Q: What does r²SCAN give for TlRbLi₂Te₂ (P4mm) (remark: without LO-TO splitting)?
A: The highest optical phonon frequency at Γ is 321 1/cm.